We ran DFT-HSE06 on carbon migration along the Ge-O-Si⁴⁺ bridge with germanium in place of one Si⁴⁺ in model A of amorphous SiO2 (across 31: Si-O-Si angle of 142°) and found that its formation energy with respect to the atom in crystalline silicon is 3.76 eV and its site energy difference (final site minus initial site) is 0.700 eV.
When a Σ3 (112) twin boundary in molybdenum is calculated with r2SCAN (our DFT code, on a learned potential's structure, grain ang: 18, mesh ang: 32), the grain boundary energy per unit area is 0.73 J/m^2.
We ran PET-MAD (a learned potential, grain ang: 18, relaxed ang: 12) on a Σ11(113) grain boundary in Ir with N at interstitial site 1 (2-fold supercell) and found that its segregation energy normalized by the number of defects is 0.44 eV, its grain boundary energy per unit area is 0.74 J/m^2 and its grain boundary expansion is 0.330 angstrom.
When Sb replacing Si at site 1, coordinated by 4 Ti and 3 Ge, in the amorphous layer of an a-Ti0.62(Si,Ge)0.38/Si0.5Ge0.5 contact (sample 3) is calculated with DFT-r2SCAN, the extra volume due to the impurity atom is 6.31 Å^3, the residual energy (dopant removed) is 0.00025 eV and the residual volume change after dopant removal (absolute value) is 0.0073 Å^3.
We ran kinetic Monte Carlo on r2SCAN (VASP) on the O adlayer formed by exposing a monolayer of Rh on Ru(0001) to 1 langmuir of O2 at 700 K and found that its O* coverage is 0.04 ML.
We ran LDA (CP2K, on a learned potential's structure, grid ry: 600, mesh ang: 28, transmission mesh ang: 130) on a Σ = 5 (100) twist boundary in copper with oxygen replacing the most compressed host atom and found that its grain boundary specific resistivity is 0.484 fΩ m².
We ran DFT-HSE06 on lithium diffusion via the O–Si⁴⁺–O path around site 12 (∠Si–O–Si = 138° and 133°) in model B of the -1.5%-strained Si(001)/SiO2 interface and found that its formation energy with respect to the atom in crystalline silicon is -0.37 eV.
When COF2 leaving (H3C)3Si-OCF3 is calculated with CCSD(T) (PySCF, jul-cc-pV(D+d)Z), the activation energy barrier is 1.414 eV.
When O2 on Co(0001) with no preadsorbed species is calculated with r2SCAN (our DFT code), the ΔE‡(O2 dissociation) is 0.00 eV, the O2 dissociative adsorption energy E_ads is -5.25 eV and the work function before O2 adsorption is 5.07 eV.
When O on Hf(0001) under +2% strain is calculated with r2SCAN (VASP, free layers: 2, k points: 12, layers: 4), the O adsorption energy at 1/4 ML coverage is -6.58 eV and the change in work function at a coverage of 1/4 monolayer is -0.34 eV.
When Sn-doped a-Ti0.50Si0.50/Si contact sample 10 (dopant on Si site 2, layer 1, coordination: 2 Ti + 2 Si) is calculated with r2SCAN (our DFT code, on VASP's structure, force limit: 0.01, spin orbit: False), the segregation energy with respect to a bulk site is -0.75 eV and the shift in the Schottky barrier for electrons is 0.000 eV.
We ran r2SCAN (CP2K, relaxed, spin orbit: False) on Ge migrating along the Si⁰–Si³⁺–O path at the Si(001)/SiO2 interface (model A, entry 1, Si–Si distance 2.39 Å, Si–O–Si angle 118°) under +3.2% strain and found that its site energy difference (final site minus initial site) is 1.67 eV.
When a-Ti0.50Si0.50/Si (contact sample 5, dopant: B_Si, plane 4, site 1, NN: 4 Si) is calculated with a tunnelling model on HSE06 + SOC, the log₁₀(ρc in Ω·cm²) is -9.14.
When chemisorbed O on 1 ML of Rh on Ru-covered Os(0001) is calculated with the mean of r2SCAN and BEEF-vdW, the O adsorption energy at 1/4 ML coverage is -1.94 eV, the differential adsorption energy of oxygen on going from 1/4 to 1/2 monolayer is -1.30 eV, the ΔE_ads(O, 1/2 → 1 ML) is -0.71 eV, the change in work function at a coverage of 1/4 monolayer is 0.52 eV, the frequency of the oxygen vibration normal to the surface at 1/4 ML coverage is 463 cm-1 and the ΔE_swap of the top two layers with O adsorbed is -0.016 eV atom⁻¹.
We ran HSE06 (our DFT code, unrelaxed, k points: 2) on the As impurity occupying Si site 9 in the amorphous Ti0.50Si0.50 contact film on Si (sample 1, neighbouring atoms: 6 Ti and 3 Si) and found that its segregation energy with respect to a bulk site is -0.65 eV and its shift in the Schottky barrier for electrons is 0.008 eV.
We ran r2SCAN (our DFT code, on a learned potential's structure, coarse mesh) on a Σ5(310) Mo grain boundary with S at interstitial sites 1 and 3 and found that its segregation energy normalized by the number of defects is -2.41 eV.
When O transfer along O-Si(IV)-O in the amorphous SiO2 network (model D, around site 40, Si-O-Si linkages at 123° and 128°) is calculated with DFT-HSE06, the formation energy with respect to the atom in crystalline silicon is 3.74 eV, the site energy difference (final site minus initial site) is 1.33 eV and the migration barrier height ΔEm is 2.84 eV.
We ran r2SCAN (our DFT code, on a learned potential's structure) on the S-doped Σ = 13 (510) boundary in copper with the dopant replacing the host atom at the compressed site and the expanded site vacant and found that its grain boundary specific resistivity is 0.529 fΩ m².
When the Al(SH) + H3Si–GeH3 insertion reaction is calculated with MP2 (PySCF), the ΔE of reaction is -104.56 kJ/mol.
When B in a void of the film (site 1, with 3 Ti and 5 Ge as neighbours) at a contact of amorphous Ti0.50Ge0.50 on Ge, sample 2 is calculated with HSE06 (VASP, unrelaxed, k points: 2), the segregation energy with respect to a bulk site is -0.93 eV and the shift in the Schottky barrier for electrons is -0.100 eV.
We ran PET-MAD (a learned potential) on a Σ3(111) molybdenum grain boundary with oxygen segregated to interstitial site 1 and found that its segregation energy normalized by the number of defects is -2.36 eV and its grain boundary expansion is 0.385 angstrom.
We ran r2SCAN (CP2K, on a learned potential's structure, repeats: 2x2x1) on the B jump along Si(0)-Si(II)-O in model E of the Si(110)–SiO2 interface with a net charge of +1 (entry no. 21, Si-Si distance 2.37 Å, Si-O-Si angle 134°) and found that its defect formation energy E_form (atom referenced to its energy in c-Si, reference host in the same charge state) is 2.03 eV.
When the selenium atom replacing silicon at film site 6, with 7 titanium and 2 silicon neighbours, in wide sample 3 of an amorphous Ti0.50Si0.50 contact to silicon is calculated with DFT-r2SCAN, the extra volume due to the impurity atom is 7.21 Å^3, the residual energy (dopant removed) is 0.00076 eV and the residual volume change after dopant removal (absolute value) is 0.16 Å^3.
When the O-doped Ru (10-11) GB (interstitial site 1) is calculated with DFT-r2SCAN, the segregation energy normalized by the number of defects is -1.28 eV, the grain boundary energy per unit area is -0.99 J/m^2, the grain boundary expansion is 0.598 angstrom and the grain boundary specific resistivity is 0.827 fΩ m².
When a 4-fold supercell of the cobalt Σ3(111) grain boundary containing interstitial carbon at position 1 is calculated with LDA (VASP), the segregation energy normalized by the number of defects is 0.16 eV and the grain boundary energy per unit area is 0.0200 J/m^2.
We ran the mean of r2SCAN and BEEF-vdW on O2 on a one-atom-thick Co overlayer on Cu(111) with 3/8 ML of O adatoms at sites away from the pair and found that its ΔE‡(O2 dissociation) is 0.00 eV, its O2 dissociative adsorption energy E_ads is -3.43 eV and its work function before O2 adsorption is 6.07 eV.
When the Ir Σ9(221) GB with Cl substituted at the compressed site is calculated with r2SCAN (our DFT code, on a learned potential's structure, mesh ang: 32), the segregation energy normalized by the number of defects is -1.93 eV and the grain boundary energy per unit area is -0.0900 J/m^2.
When P for Ge in the film (site 11, with 6 Ti and 2 Si as neighbours) at a contact of amorphous Ti0.50(Si,Ge)0.50 on Si0.5Ge0.5, sample 10 is calculated with r2SCAN (VASP, relaxed), the segregation energy with respect to a bulk site is -1.46 eV, the shift in the Schottky barrier for electrons is -0.011 eV and the extra volume due to the impurity atom is -3.52 Å^3.
When O on Pt(111) under +1% strain is calculated with the mean of r2SCAN and BEEF-vdW, the O adsorption energy at 1/4 ML coverage is -1.16 eV, the differential adsorption energy of oxygen on going from 1/4 to 1/2 monolayer is -0.67 eV, the change in work function at a coverage of 1/4 monolayer is 0.14 eV, the frequency of the oxygen vibration normal to the surface at 1/4 ML coverage is 442 cm-1 and the ΔE_swap of the top two layers with O adsorbed is 0.00 eV atom⁻¹.
When the reaction of two HF with F(HO)2Si-OSiF3 is calculated with ωB97M-V (PySCF, basis: jul-cc-pV(Q+d)Z), the reaction energy is -0.170 eV.
When O2 on Ni(111) at an oxygen coverage of 1/2 ML is calculated with BEEF-vdW (VASP, free layers: 2, k points: 12, layers: 4), the ΔE‡(O2 dissociation) is 1.28 eV, the O2 dissociative adsorption energy E_ads is -0.27 eV and the work function before O2 adsorption is 6.77 eV.
When the Ru Σ7(0001) twist grain boundary with O at interstitial site 1 and P substituted at the loose site is calculated with DFT-r2SCAN, the segregation energy normalized by the number of defects is -1.39 eV, the grain boundary energy per unit area is 0.18 J/m^2 and the grain boundary expansion is 0.483 angstrom.